DFT results

sperrylite (platinum diarsenide), temperature: 300, doping: 20 | scattering in proportion to the density of states in r2SCAN with spin-orbit coupling | thermopower at 300 K for electron doping of 10²⁰ cm⁻³ in the DOS scattering model -16 μV/K | S (p = 10²⁰ cm⁻³, T = 300 K, τ⁻¹ ∝ DOS) 100 μV/K
IrAs2 in Fdd2, temperature: 300, doping: 20 | scattering in proportion to the density of states in r2SCAN with spin-orbit coupling | thermopower at 300 K for electron doping of 10²⁰ cm⁻³ in the DOS scattering model -149 μV/K | S (p = 10²⁰ cm⁻³, T = 300 K, τ⁻¹ ∝ DOS) 152 μV/K